Simulation summary

Task: estimate the a fit to the RPA's screening (on r²SCAN's bands) result for Li₂AcInSe₄ in P3₁21, #152.
Answer: range-separation parameter 1.16 Å⁻¹